Computed values

crystal & case & method & remark & energy of the initial state relative to the neutral dangling bond alone and HF in the gas [eV] \\
\hline
three-Ga-backed As dangling-bond trap near the HfO$_2$-on-GaAs(110) interface & 1.2 Å into the GaAs from interface 2, the lower (110) face of GaAs against HfO2, total charge 0, reaction: As• + HF → As-F + H & HISS & one path at one site in one model; the dangling bond's spin starts on another atom; the released atom ends up bonded, not free; an end point may not be fully relaxed; the path dips below its start; the reactants have a lower arrangement; not checked against measurements & 0.30 \\